DFT results

Calculations on NbN (Fm-3m) (in shear on (111) along [-1-12], other stresses relaxed) with r²SCAN (remark: in r2SCAN the structure is unstable, or nearly so, even before it's strained) yield a strain energy at 35% shear strain of 400.9 meV per atom. With r²SCAN, we obtain for CrSi2 (chromium disilicide) (P6222, #180) (C40 structure, uniaxial tension along [2-1-10], all other stress components relaxed) a deformation energy ΔE at 1% strain in tension of 1.5 meV per atom, a deformation energy ΔE at 2.5% strain in tension of 8.9 meV per atom, a deformation energy ΔE at 5% strain in tension of 33.1 meV per atom, a deformation energy ΔE at 7.5% strain in tension of 69.5 meV per atom, a deformation energy ΔE at 10% strain in tension of 115.2 meV per atom and a deformation energy ΔE at 12.5% strain in tension of 167.9 meV per atom.